Computed values

DFT (PBEsol) run on Sn2AsTe (R3m), (11-20) surface, 4.1 Å film finished: work function Φ = 4.75 eV
PET-OMat-S (machine-learned potential) run on Mg4SnSb (P4/mmm), (101) surface, 3.9 Å film finished: E_surf = 0.41 J/m^2
hybrid DFT (HSE06) run on Fe2CuAgO4 (P-6m2, No. 187), neutral oxygen vacancy (3-fold site), supercell of 32 atoms finished: computed max. energy gap near EF = 0.639 eV, computed HOMO-LUMO gap = 0.458 eV, net magnetic moment of the simulation cell (spin only) = 34 μ_B, largest single-site spin moment (m_max) = 4.214 μ_B
DFT (r2SCAN) run on PtY3Mg3Si2 (P-62m, No. 189), neutral interstitial silicon, supercell of 27 atoms finished: max. displacement of host atoms = 0.462 Å
RS-DDH run on Mg2AgGaSe2S2 (Fmm2) finished: threshold energy for strong absorption (10 per micrometer) = 3.922 eV, reflectance at 589 nm = 15.99 %, 589 nm refractive index = 2.333, k at 589 nm = 0.000, 193 nm refractive index = 2.638, k at 193 nm = 1.060
DFT (r2SCAN) run on InTiHfN (P-3m1, No. 164) finished: D(E) averaged from about 0.2 eV below to about 0.2 eV above EF = 0.412 states/eV per atom
DFT (r2SCAN) run on Al2Ga2In3As7 (P1, No. 1) finished: cell length a = 4.135 Å, lattice parameter b = 9.275 Å, unit-cell edge length c = 10.15 Å
MS2 run on AgCuBaO2 (C2/c, No. 15) (remark: doubtful: it includes the strain energy of another functional's geometry) finished: ΔEf = -1.32 eV per atom
DFT (PBEsol) run on ZnCoLa (P-62m, No. 189) (remark: without LO-TO splitting) finished: highest-frequency Γ mode without LO–TO splitting = 206 cm⁻¹
TM run on Tl2MgSiTe4(100) surface (I-42m, No. 121), film 8.3 angstroms in thickness (remark: doubtful: it includes the strain energy of another functional's geometry) finished: E_surf = 0.26 J/m^2
DFT (PBEsol) run on Pd5V4, (001) thin film, ~7 Å thick finished: work function Φ = 4.51 eV
DFT (r2SCAN) run on Pb2KRbSb2 (Cm, No. 8) finished: volume = 39.6 Å³/atom